Calculated properties

gaseous Fe(CO)4(PH3), name: tetracarbonyl(phosphine)iron; ωB97M-V without VV10//ωB97X-D3(BJ) (remark: not checked against measurements); static isotropic electronic polarizability α_iso 17.2 Å3
gaseous InH2(OH2), name: aquadihydridoindium; ωB97M-V without VV10//ωB97X-D3(BJ) (remark: not checked against measurements); static isotropic electronic polarizability α_iso 8.85 Å3